First-principles data

InGaZnO4 with an amorphous structure, O atom (bonded to 3 In; 3.83 Å from the defect) at interstitial H (charge -1; as H on metal; nearest metals Ga at 1.8 Å, In at 2.0 Å, Zn at 2.3 Å, Ga at 2.9 Å and In at 3.2 Å); LAK on r2SCAN geometries (remark: such values missed their lab check; a learned potential made the glass; usually not the lowest form at this charge; includes a lasting rearrangement of the glass); ¹⁷O quadrupolar coupling constant C_Q: 4.32 MHz
bulk SiGe (F-43m) in which Sb substitutes for 6.25% of the Ge (N_Sb = 1.5×10²¹ cm⁻³), chemically ordered alloy, periodic neutral impurities, r2SCAN lattice of the undoped host, spin-orbit coupling neglected; TASK on r2SCAN geometries (remark: not checked against measurements); n/N_D: 1
aq. reaction producing CH3COOH + Si(OH)(GeH3)2(OSiH3) from CH3C(O)OOH + Si(OH)(GeH3)2(SiH3), non-ionized species at 1 mol·L⁻¹ in pure water, solvent not modeled explicitly; ωB97M-V/C-PCM//B3LYP-D4 (remark: checked against only a few measurements); Gibbs free energy of reaction at 25 °C: -522.7 kJ/mol
gaseous Ni(C2Me2)(CO)3, name: (2-butyne)tricarbonylnickel; PBE0-D3(BJ)//ωB97X-D3(BJ) (remark: not checked against measurements); EA_ad (anion is a loosely bound fragment complex): 0.75 eV; vertical photodetachment energy of the anion (loosely associated fragments): 1.35 eV
cadmium(II) sulfide (CdS) (F-43m), extrinsic-type stacking fault on the (111) plane; PBEsol on r2SCAN geometries (remark: not checked against measurements); fault energy per unit area: -7.0 mJ/m²
organosilicate glass (SiCOH) with CH3/Si = 2/3 (Si27C18O45H54 model), reaction Si-CH3 + NH3 → Si-NH2 + CH4 of one molecule with one Si-CH3 bond, one representative 1.84 Å Si–C bond, first shell of attacked Si: 3 O + 1 C, of leaving C: 3 H + 1 Si at 109°, 111° and 113° from the bond, values for the reacted structure; r2SCAN+rVV10 (remark: the glass is a bond-switching model); distance between the attacked Si and the N of the molecule: 1.69 Å
pristine W(110), reaction Mo(NtBu)2(NMe2)2 → Mo(NtBu)2(NMe2)* + NMe2* (Mo(NtBu)2(NMe2)2 = bis(tert-butylimido)bis(dimethylamido)molybdenum) at a full inhibitor layer of aniline (bound by aniline → C6H6N* + ½ H2; 2.0 per nm²), simulation cell cross-section 1.48 nm²; optB88-vdW//r2SCAN+rVV10 (remark: not checked against measurements); ΔE, separated reactants → adsorbed products: -0.18 eV
[ScF3(H2O)3] in aqueous solution, octahedral structure, 2S + 1 = 1; B3LYP-D4/C-PCM with no outer waters; largest harmonic wavenumber: 3835 cm⁻¹
LuAl3 (Pm-3m), substitutional Lu on the Al sublattice paired with a single Al vacancy; r2SCAN (remark: not checked against measurements); binding energy of the complex for Al vacancy and Lu on Al's site (positive means attraction): 0.26 eV
pristine Ru(0001), reaction HfCl4 → HfCl3* + Cl* at a full inhibitor layer of (dimethylamino)trimethylsilane (bound by SiMe3(NMe2) → SiC5H14N* + ½ H2; 1.9 per nm²), 1.57 nm² supercell, gas pressure 10 Pa; transition-state theory on optB88-vdW//r2SCAN+rVV10 (remark: not checked against measurements; from a constrained structure, not a true saddle; the inhibitors move aside, over an unknown barrier; the top may be a constrained point on the way into the layer; with estimated vibrations); log10 of the net rate per site in s⁻¹ at 150 °C, ignoring competing reactions: -5.1; log10 of the net rate per site in s⁻¹ at 250 °C, ignoring competing reactions: -4.0; log10 of the net rate per site in s⁻¹ at 350 °C, ignoring competing reactions: -3.3
amorphous SiO2 with 4.1 OH per nm², reaction Ru(PhEt)(Et-chd) → Ru(PhEt)* + Et-chd (Ru(PhEt)(Et-chd) = (1-ethyl-1,4-cyclohexadiene)(ethylbenzene)ruthenium) at a full inhibitor layer of trimethoxy(propyl)silane (bound by Si(nPr)(OMe)3 + H* → SiC5H13O2* + CH4O; 2.8 per nm²), less one molecule per cell,, 1.45 nm² cell, gas at 10 Pa; transition-state theory on optB88-vdW//r2SCAN+rVV10 (remark: not checked against measurements; no saddle was found; one patch of a glass that a learned potential made; the products lie above the transition state; the slab has a lower form; with estimated vibrations); log10 of the net rate per site in s⁻¹ at 150 °C, ignoring competing reactions: -25.1; log10 of the net rate per site in s⁻¹ at 250 °C, ignoring competing reactions: -19.4; log10 of the net rate per site in s⁻¹ at 350 °C, ignoring competing reactions: -15.6
h-boron nitride (P63/mmc), Mn interstitial defect (Mn_i); r2SCAN+rVV10; distance between Mn and its nearest neighbor N in the +2 charge state: 2.31 Å; distance between Mn and its nearest neighbor N in the +1 charge state: 2.31 Å; distance between Mn and its nearest neighbor B in the 0 charge state: 2.27 Å; distance between Mn and its nearest neighbor N in the -1 charge state: 2.00 Å